crystal  space group  theory  remark  formation energy [eV per atom]
AgCuAl  Imma  DFT (LDA)  -  -0.16
Co3AuSn6  R-3m  DFT (r2SCAN)  -  0.02
W2Sn3S3Se7  P3m1  PET-OMat-S (machine-learned potential)  doubtful: it includes the strain energy of another functional's geometry  -0.24
Ti3Rh2Cu2Al  Pmm2  PET-OMat-S (machine-learned potential)  -  -0.40